First-principles data

* Ru₂TiSi (100) (No. 225), terminated by half a plane of Ru, with TiSi beneath, from the bulk band edges: r²SCAN ionization energy 3.27 eV
* BaCa₂Ge₃O₉ (011̄) (No. 2), terminated by 2 O, with CaO beneath, from the bulk band edges: r²SCAN ionization energy 6.96 eV